a shorted capacitor of wurtzite ZnO (0001) between N-ended ZrN(111) electrodes, 8 cation planes thick, rock-salt ZrN strained to fit the film, abrupt single-domain model, at the interface that the polarization points toward
functional: r2SCAN+rVV10
remark: not checked against measurements
density of atomic contacts across the interface between film-side Zn and electrode-side N: 11.1 per nm²
d_min(Zn_film–N_electrode): 2.03 Å
mean contact distance d(Zn_film–N_electrode): 2.03 Å
density of atomic contacts across the interface between film-side Zn and electrode-side Zr: 33.3 per nm²
d_min(Zn_film–Zr_electrode): 3.48 Å
mean contact distance d(Zn_film–Zr_electrode): 3.50 Å